Calculated properties

crystal  space group  theory  mean distance from the Sn site to its 6 nearest neighbours [Å]
CaSnSi2O7  C2  r²SCAN  2.063
SnSeTe  C2/m  GGA-PBEsol  2.893
Sn4AsI5  C2/m  HSE  3.180
Sn2S3Te  Pm  r2SCAN+D3(BJ)  2.667
Sn4AsSbBr2  P2/m  r²SCAN  3.129
PbSnO3  C2/m  HSE  2.080
K2CaSnS4  P2/m  HSE  2.625
HfSn2GeO8  C2/m  r²SCAN  2.062